{"compound": "NbGaS2", "space_group": "P-6m2, hexagonal", "method": "DFT (r2SCAN)", "D(EF) [per eV per atom]": 0.33}
{"compound": "Ru2La3B2N3", "space_group": "I4/mmm, tetragonal", "method": "DFT (r2SCAN)", "D(EF) [per eV per atom]": 0.34}
{"compound": "Hf2BBi", "space_group": "P6_3/mmc, hexagonal", "method": "DFT (r2SCAN)", "D(EF) [per eV per atom]": 0.47}
{"compound": "PtRh2La6N", "space_group": "R3, rhombohedral", "method": "DFT (r2SCAN)", "D(EF) [per eV per atom]": 0.80}